DFT results

Formula  Functional  Remark  Result
amorphous Hf48Ba40Ti12 oxide  r2SCAN+rVV10  a learned potential made the glass  Cahill-Pohl minimum thermal conductivity at 300 K 0.67 W/(m K); Cahill-Pohl minimum thermal conductivity at high temperature 0.71 W/(m K); longitudinal speed of sound 3.97 km/s; transverse speed of sound 2.07 km/s
amorphous Ti86Ta14 oxide  r2SCAN+rVV10  a learned potential made the glass  electronic dielectric constant 5.45; static dielectric constant 29.3
a-(Ta2O5)0.757(Bi2O3)0.112(ZrO2)0.131  r2SCAN+rVV10  a learned potential made the glass  density 7.634 g/cm³; Young's modulus 86.715 GPa; mean coordination of the cations 5.817; mean bond length 2.020 Å; formation energy -2.914 eV/atom
a-(HfO2)0.895(Y2O3)0.105  DFT (r2SCAN)  a learned potential made the glass  static dielectric constant 18.820